Calculated properties

Task: estimate the PBE+D3(BJ) result for Bi$_5$SbTe$_6$ [P3m1, No. 156] (-0.75% (0001) biaxial strain).
Answer: average volume per atom 33.0 Å3/atom

Task: estimate the rSCAN result for TiGe [F-43m].
Answer: average volume per atom 24.6 Å3/atom